W in Im-3m, randomly placed Nb atoms on W sites, 6.0 per 100 lattice sites by DFT-PBEsol -> shortest distance from Nb to the nearest Nb 2.74 Å, shortest distance from Nb to the nearest W 2.71 Å, shortest distance from W to the nearest W 2.68 Å
CuAl2 in I4/mcm, randomly placed Nb atoms on Al sites, 6.2 per 100 lattice sites, or 9% of the Al sites by DFT-PBEsol -> shortest distance from Nb to the nearest Nb 2.59 Å, shortest distance from Nb to the nearest Cu 2.61 Å, shortest distance from Nb to the nearest Al 2.58 Å, shortest distance from Cu to the nearest Cu 2.35 Å, shortest distance from Cu to the nearest Al 2.39 Å, shortest distance from Al to the nearest Al 2.61 Å